Computed values

crystal & space group & theory & maximum local spin moment [μB] \\
\hline
YPb₂Mn₃O₈ & P4/mmm & r2SCAN & 3.940 \\